Within PBEsol, CdS3SeZn3 in Amm2 is found to have a bulk modulus of 69 GPa. W2GeC in P63/mmc was studied in PET-OMat-S (machine-learned potential), where its bulk modulus equals 231 GPa. AlInZr2 in P4/mmm was studied in HSE06, where its bulk modulus equals 103 GPa. GeSi in I2_12_12_1 was studied in r²SCAN, where its bulk modulus equals 84 GPa.